SnV2O6 (P-31m) / hybrid DFT (HSE06) / sizes of the largest moments within atomic spheres (V) 0.77 μB
Na2CeYF8 (I-4m2) / hybrid DFT (HSE06) / sizes of the largest moments within atomic spheres (Ce) 0.95 μB
CuIn2S4 (I-4) / hybrid DFT (HSE06) / sizes of the largest moments within atomic spheres (Cu) 0.55 μB / sizes of the largest moments within atomic spheres (S) 0.11 μB
BaMnAsO6 (P312) / hybrid DFT (HSE06) / sizes of the largest moments within atomic spheres (Mn) 2.51 μB / sizes of the largest moments within atomic spheres (O) 0.15 μB